DFT results

Ga2B4As3Sb3 (space group P3m1) by PET-OMat-S (machine-learned potential) -> elastic constant C44 50.45 GPa, Poisson's ratio (Hill average) 0.216, Vickers hardness (empirical estimate) 8.881 GPa, longitudinal speed of sound in a polycrystal 5.416 km/s, transverse speed of sound in a polycrystal 3.260 km/s, elastic Debye temperature 400.0 K
MgCdBe4Te6 (space group P3m1) by SevenNet-0 (machine-learned potential) -> elastic constant C44 10.75 GPa, Poisson's ratio (Hill average) 0.358, longitudinal speed of sound in a polycrystal 3.619 km/s, transverse speed of sound in a polycrystal 1.702 km/s, elastic Debye temperature 191.4 K
K2AuF (space group R-3m) by SevenNet-l3i5 (machine-learned potential) -> elastic constant C44 9.78 GPa, Poisson's ratio (Hill average) 0.224, longitudinal speed of sound in a polycrystal 2.156 km/s, transverse speed of sound in a polycrystal 1.286 km/s, elastic Debye temperature 138.9 K
In3GaSb4 (space group I-42m) by r2SCAN -> elastic constant C44 32.18 GPa, Poisson's ratio (Hill average) 0.271, Vickers hardness (empirical estimate) 3.760 GPa, longitudinal speed of sound in a polycrystal 3.773 km/s, transverse speed of sound in a polycrystal 2.114 km/s, elastic Debye temperature 217.1 K